Within DFT-PBE, MoO9W2 in P4/mmm, tetragonal (at a pressure of 3 GPa) is found to have a volume change of -1.291 %.
wurtzite AlN in P63mc (at 12 GPa) was studied in DFT-PBE, where its volume change equals -5.424 %.
B2NP in P-6m2, hexagonal (at a pressure of 1 GPa) was studied in r²SCAN+D3(BJ), where its volume change equals -3.407 %.
Within DFT-PBEsol, Mg2SnZnO4 in I4mm (at 6 GPa) is found to have a volume change of -5.519 %.
HfO6Zr2 in P-3m1, trigonal (at a pressure of 2.5 GPa) was studied in DFT-PBE, where its volume change equals -1.017 %.
Within PBE+D3(BJ), SSeW in P-6m2, hexagonal (at a pressure of 4.5 GPa) is found to have a volume change of -6.285 %.
rutile germanium dioxide (at a pressure of 16 GPa) was studied in DFT (LDA), where its volume change equals -5.450 %.
Pb3P2As4Cl4 in P3m1 (at 2 GPa) was studied in rev-vdW-DF2, where its volume change equals -7.581 %.
Within DFT-PBEsol, AgNiAsCl in R3m (at 20 GPa) is found to have a volume change of -17.09 %.
Within DFT (r2SCAN), Al2O6PbSr in P4/mmm, tetragonal (at a pressure of 3 GPa) is found to have a volume change of -1.780 %.
CaSc2NbO6 in R32 (at 9 GPa) was studied in DFT-PBE, where its volume change equals -6.839 %.
Within DFT-PBEsol, ordered Cd0.5Hg0.5S0.5Te0.5 in P4/mmm, tetragonal (at a pressure of 4.5 GPa) is found to have a volume change of -5.610 %.
ordered Sr0.5Ca0.5RuO3 in I-42m, tetragonal (at a pressure of 12 GPa) was studied in DFT-PBEsol, where its volume change equals -5.583 %.
Co2Ni6Si3Ge in P3m1 (at 10 GPa) was studied in DFT-PBEsol, where its volume change equals -3.969 %.
Within DFT-PBEsol, C7NbTa6 in R-3m, rhombohedral (at a pressure of 6 GPa) is found to have a volume change of -1.682 %.
Within DFT-PBE, ThCr2Si2-type KNi2Se2 (at a pressure of 3 GPa) is found to have a volume change of -6.490 %.